Computed values

According to r²SCAN+rVV10//rev-vdW-DF2, the elementary step H2* → 2H* on Mo(110) in the presence of 2.7 CH2CHCH2* per nm² (periodic surface cell of 1.12 square nanometres) (remark: not checked against measurements) has a reaction energy E_rxn, non-interacting separate adsorbates of -1.12 eV.
According to HSE06, a Fe interstitial (Fe(i)) in 4H-carborundum (4H polytype, charge 0, spin 1, about C3v symmetry, nucleus: Si with 4 C at 1.84 to 1.88 Å, 3.67 Å from the atom with the most spin) (remark: the isotropic part lacks core polarization) has an isotropic HFCC of ²⁹Si of 7.96 MHz and a ²⁹Si anisotropic hyperfine parameter b (with A∥ = a + 2b) of -0.09 MHz.
At the r2SCAN level, a Ga atom (neighbours O at 1.80, 1.86, 1.86 and 1.92 Å; nearest metal Ga at 2.72 Å; 2.75 Å from the defect) at an O vacancy (charge +2; the missing O was bonded to 2 Ga and 1 Zn; nearest metals Ga at 1.6 Å, Zn at 1.9 Å, Zn at 2.5 Å, Ga at 2.8 Å and Zn at 3.1 Å) in glassy InGaZnO4 (remark: not checked against measurements; a learned potential made the glass; includes a lasting rearrangement of the glass; without the cell's charged background, about 0.2 eV higher per unit of positive charge; with the core hole its sign may differ) shows an initial-state chemical shift of the Ga 1s binding energy from its mean in the defect-free film of 0.18 eV and a defect-induced initial-state shift in the Ga 1s binding energy of the same atom of 0.73 eV.
According to CCSD(T)//ωB97X-D3(BJ), the HfF2(NH3) + F⁺ + 2e⁻ channel in the electron ionization of gas-phase HfF3(NH3) (remark: not checked against measurements; the spin-orbit correction may lower a closed shell slightly too much) has a thermochemical reaction threshold ΔE(0 K) of 23.91 eV.
At the r2SCAN level, a Cl interstitial (Cl(i)) in OsAl [No. 221] (P_Cl2 = 1 bar, solid solution only, compounds not considered) (remark: not checked against measurements) shows a log10 of the chlorine solubility (atoms per host atom) at 100 °C of -86.1, a log10 of the chlorine solubility (atoms per host atom) at 400 °C of -49.9 and a log10 of the chlorine solubility (atoms per host atom) at 800 °C of -33.0.
At the transition-state theory on rev-vdW-DF2//r²SCAN+rVV10 level, the reaction [C4H12NSi]* + Mo(CO)6 → [C4H12NSi]Mo(CO)5* + CO at a full inhibitor layer of bis(dimethylamino)dimethylsilane (bound by SiMe2(NMe2)2 + H* → SiC4H12N* + C2H7N; 1.8 per nm²), less one molecule per cell, on amorphous Al2O3 with 7.2 OH per nm² (1.11 nm² cell, gas at 10 Pa) (remark: not checked against measurements; one patch of a glass that a learned potential made; the slab has a lower form; with estimated vibrations) shows a log₁₀ of the net reaction rate per surface site (s⁻¹) at 150 °C, side reactions ignored of -13.2, a log₁₀ of the net reaction rate per surface site (s⁻¹) at 250 °C, side reactions ignored of -10.7 and a log₁₀ of the net reaction rate per surface site (s⁻¹) at 350 °C, side reactions ignored of -9.1.
According to detailed balance with unit sticking on optB88-vdW//rev-vdW-DF2, RhF5 adsorbed on the Al/Rh-terminated RhAl(110) surface (remark: the same calculation in rev-vdW-DF2 missed its lab check on binding energies) has a log10 of the desorption rate constant in s⁻¹ at 200 °C of -63.4, a log10 of the desorption rate constant in s⁻¹ at 300 °C of -49.5 and a log10 of the desorption rate constant in s⁻¹ at 400 °C of -39.7.
According to r2SCAN, niobium(III) nitride (NbN) [No. 225] (pure shear stress on the (001) plane in the [110] direction) (remark: in r2SCAN the structure is unstable, or nearly so, even before it's strained) has a relative volume change at 1.4% shear strain of 0.0 %, a relative volume change at 3.5% shear strain of 0.0 %, a relative volume change at 7% shear strain of 0.0 %, a relative volume change at 10.5% shear strain of 0.0 %, a relative volume change at 14% shear strain of 0.1 % and a relative volume change at 15.8% shear strain of 0.1 %.
At the PBEsol level, HfRhSn [No. 189] (r2SCAN-relaxed structure) shows a (ρ₀λ)_a, constant mean free path of 244 ×10⁻¹⁶ Ω m², a c-axis ρ₀λ figure of merit in the constant-mean-free-path approximation of 10.6 ×10⁻¹⁶ Ω m² and a ratio λ/⟨σ⟩ of mean free path to direction-averaged conductivity (constant λ) of 29.3 ×10⁻¹⁶ Ω m².
At the PBE0-D3(BJ)//ωB97X-D3(BJ) level, the gas-phase dissociative ionization e⁻ + SnCp(OH) → Sn(OH)⁺ + Cp + 2 e⁻ (remark: not checked against measurements) shows a thermochemical reaction threshold ΔE(0 K) of 9.41 eV.
At the PBEsol level, the S-vacancy pair (SO–VO) in bixbyite diindium trioxide (at the global minimum of its migration energy profile) (remark: a rival form or path lies close; not checked against measurements) shows a minimum eigenvalue of the elastic dipole tensor P(q = +2), electron chemical potential at the VBM (positive for a defect that expands the host) of 3.9 eV, a P2 (principal elastic dipole components ordered P1 ≤ P2 ≤ P3, positive = expansive), q = +2, EF = E_VBM of 11.3 eV and a maximum principal elastic dipole, charge +2, EF − E_VBM = 0 (positive for expansion) of 18.9 eV.
At the r²SCAN + Boltzmann transport with a constant relaxation time level, CsCl-type ScAu (r2SCAN-relaxed structure) (remark: this method missed its lab check on Hall coefficients for a constant mean free path; the lattice has imaginary phonons at 295 K in one or more functionals) shows an initial slope dρ_H/dB of the ordinary Hall resistivity at 295 K (negative if electron-like) of 0.391 ×10⁻¹⁰ m³/C.
At the scalar-relativistic LDA level, a single gas-phase pair of neutral Ga and Pd atoms (lowest-lying state found, measured from the free-atom dissociation limit) (remark: not checked against measurements) shows an interaction energy at a separation of 0.3 Å of 8889.5 eV, an interaction energy at a separation of 0.35 Å of 5944.2 eV, an interaction energy at a separation of 0.4 Å of 4133.4 eV, an interaction energy at a separation of 0.45 Å of 2984.0 eV, an interaction energy at a separation of 0.5 Å of 2142.0 eV and an interaction energy at a separation of 0.6 Å of 1123.6 eV.
According to r2SCAN, the Al-Cu pair (Al(Si)–Cu(i)) in elemental silicon (Si) (most stable configuration of each charge state) has a minimum principal component of the elastic dipole tensor for q = 0 (positive = expansive) of 4.8 eV, an intermediate eigenvalue of the elastic dipole tensor in charge state 0 (positive for lattice expansion) of 4.8 eV and a largest eigenvalue of the defect force-dipole tensor at charge 0 (positive when the defect expands the lattice) of 7.5 eV.
At the HSE06 on r²SCAN+rVV10 geometries level, a freestanding Hf0.5Zr0.5O2 membrane with (101) faces and 4 cation layers, derived from the polar oIII polymorph (Pca2_1) (polarization along the c axis, alternating Hf/Zr layers, bare surfaces) (remark: not checked against measurements) shows an energy of the parent bulk crystal relative to the bulk monoclinic (P21/c) phase of 66.5 meV per cation and an electron potential energy in vacuum outside the positive polar surface minus that outside the negative one of -1.00 eV.
At the PBE0-D3(BJ)/SMD//B3LYP-D4 with 12 explicit outer waters level, the reaction [NbO(OH)4(H2O)]⁻ + H4SiO4 ⇌ [NbO(H3SiO4)(OH)3(H2O)]⁻ + H2O in aqueous solution (ligand, in any protonation state: silicate) (remark: not checked against measurements, and ωB97M-V/SMD's mean absolute error on binding constants is 1.8 log units) shows a decadic logarithm of Keq at 25 °C of 2.2.
At the PBEsol level, O atoms randomly occupying interstitial sites in cobalt disilicide (CoSi2) [No. 225] (12.1 defects per 100 lattice sites) shows an RMS atomic displacement from lattice sites of 0.28 Å, a largest principal strain against the perfect crystal at equal volume (in any cell, uncertain by up to 2 points) of 1.3 %, an average number of Si neighbors per interstitial atom of 2 and an average number of Co neighbors per interstitial atom of 1.3.
According to r²SCAN ΔSCF on r²SCAN+rVV10 geometries, a surface Ni atom (bonded to 4 Si, and to Cl and Mo of the adsorbate; 0.3 Å above the adsorbate-free surface's top heavy atom) beside intact adsorbed MoOCl4 on clean NiSi(010) surface (indexed in Pnma with b as the shortest axis) (adsorbed at an areal density of 0.89/nm²) (remark: its lab check passed, but had no case like this; the thin slab distorts; the surface is metastable, as it has a lower form; at best metastable, as a reacted form is lower) has a Ni 2p3/2 CLS relative to the substrate component of -0.76 eV, a Ni 2p3/2 XPS shift due to initial-state effects, measured from the substrate's own peak of -0.69 eV and a Ni 2p3/2 XPS shift due to final-state effects, measured from the substrate's own peak of -0.07 eV.
At the r²SCAN+rVV10 level, Au6 cluster on Ag(111) (prior to any reaction with the substrate) (remark: this method missed its lab check; a larger cell may hold a lower, longer shape) shows an energy of the heaped or upright form less the flat-lying form of 0.40 eV.
According to harmonic transition-state theory on optB88-vdW//rev-vdW-DF2, the reaction Ni(iPr-amd)2* → Ni(CH3CH(CH3)NC(CH3)NC(CH3)CH3)(iPr-amd)* + H* on Al/Ni-terminated NiAl(110) precovered with 0.6 iPr-amd per nm² (1.64 nm² cell, iPr-amd: N,N'-diisopropylacetamidinate) (remark: the same calculation in rev-vdW-DF2 missed its lab check on clean surfaces' barriers; may be too fast, as any rise to the separated fragments isn't counted) has a base-10 logarithm of the forward reaction rate constant in s⁻¹ at 200 °C of 1.5, a base-10 logarithm of the forward reaction rate constant in s⁻¹ at 300 °C of 3.4, a base-10 logarithm of the forward reaction rate constant in s⁻¹ at 400 °C of 4.8 and a log10 of the reactive sticking coefficient at 300 °C, neglecting site blocking by the layer of -2.6.
At the r²SCAN-D4//ωB97X-D3(BJ) level, the gas-phase dissociation SbH2(NEtMe) → SbH2 + NEtMe (remark: not checked against measurements) shows a ΔE_diss(0 K) of 1.76 eV.
According to LDA on r²SCAN+rVV10 geometries, the (11-20)-plane 180° domain wall of wz-AlN ({11-20} inversion domain boundary, biaxially strained by -3% in the plane normal to [0001]) (remark: not checked against measurements) has a σDW of 360.9 mJ/m² and a ΔE‡ for a one-step displacement of the whole domain wall, per wall area of 407.1 mJ/m².
According to scalar-relativistic r²SCAN, an isolated pair of neutral Sc and Re atoms (lowest electronic state found, classical scattering by the repulsive part of the potential, Sc striking Re at rest, by laboratory energy) (remark: not checked against measurements) has a Sn(E = 124 eV) of 154 eV Å², a Sn(E = 372 eV) of 303 eV Å², a Sn(E = 1241 eV) of 576 eV Å² and a Sn(E = 3724 eV) of 920 eV Å².
According to r2SCAN, an O atom (bonded to 2 Ga and 1 Zn; to 1 In and 2 Ga without the defect; 2.97 Å from the defect) at an O vacancy holding two H (charge +2; as one H on metal and a hydroxyl; the missing O was bonded to 1 In, 1 Ga and 2 Zn; nearest metals Zn at 1.7 Å, Ga at 2.0 Å, Zn at 2.1 Å, In at 3.0 Å and Ga at 3.4 Å) in amorphous phase of In-Ga-Zn-O with 3:1:2 cation stoichiometry (remark: such values missed their lab check; a learned potential made the glass; includes a lasting rearrangement of the glass) has a ¹⁷O quadrupolar coupling constant C_Q of 5.06 MHz and a η (EFG) of 0.58.
According to r2SCAN, the Ti-terminated rock-salt TiN(111) / bcc Mo(110) junction (stacking listed from the bottom, 9:10 coincidence supercell, up to 0.7% strain, close-packed rows aligned) (remark: an idealized interface) has an interlayer spacing (between the lower TiN and the upper Mo) of 2.34 Å, a shortest N-Mo nearest-neighbor distance across the Mo-on-TiN interface of 3.57 Å and a shortest Ti-Mo nearest-neighbor distance across the Mo-on-TiN interface of 2.70 Å.
At the B2GP-PLYP-D3(BJ)//ωB97X-D3(BJ) level, gaseous Co(NH2)⁻ (quartet, anion of: amidocobalt) (remark: the doublet is spin-contaminated, so the true gap may differ much) shows an electronic spin-state splitting E_doublet − E_quartet of 0.11 eV.
At the B2GP-PLYP-D3(BJ)//ωB97X-D3(BJ) level, dissociative ionization of gas-phase AlOCl2 by electron impact to give AlOCl⁺ + Cl + 2e⁻ (remark: not checked against measurements) shows a thermochemical reaction threshold ΔE(0 K) of 13.12 eV.
According to ωB97X-D3(BJ), gaseous RhO2 (name: rhodium dioxide) has a distance from the rhodium centre to a ligand oxygen atom of 1.659 Å and an O-Rh-O bond angle of 153 deg.
At the HSE06-D3//r²SCAN+rVV10 level, C2H2 on an unpassivated Ge(100) wafer surface, p(2×2) with buckled dimers (undissociated, 0.78 molecules/nm²) (remark: the same calculation in r2SCAN+rVV10 missed its lab check) shows an adsorbate binding energy Eb (more negative = stronger binding) of -2.07 eV.
According to PBE0-D3(BJ), gaseous MoO2(acac)2 (acac: acetylacetonate) has a shortest Mo–O(ligand) distance from the central Mo of 1.675 Å, a largest central-atom-to-ligand Mo-O bond distance of 2.219 Å, an intrinsic atomic orbital charge of the central Mo atom of 1.80 e and a Bader atomic charge at the Mo centre of 2.79 e.
At the PBE0-D3(BJ)//ωB97X-D3(BJ) level, the gas-phase dissociative ionization e⁻ + SnH3(OiPr) → SnH3 + OiPr⁺ (rearranged) + 2 e⁻ (remark: not checked against measurements) shows a thermochemical reaction threshold ΔE(0 K) of 8.80 eV.
At the r2SCAN level, an extra Mo atom in amorphous W2N (relaxed from the largest voids, mean over sites) (remark: this method missed its lab check; a learned potential made the glass; the glass settled further at some sites; some hops end in hardly any well; single hops understate the barrier to diffusion) shows a migration barrier of the lowest-energy single hop, relative to its starting site of 1.17 eV and a saddle-point solution energy of the lowest-barrier hop vs. bulk Mo of 1.79 eV.